First-principles data

CsRbCu2Hf2N4 in I-42m / revTPSS (remark: doubtful: it includes the strain energy of another functional's geometry) / energy of mixing ΔE_mix (reference states: RbCuHfN2 and CsCuHfN2, both in space group P-4m2) 2.264 meV per atom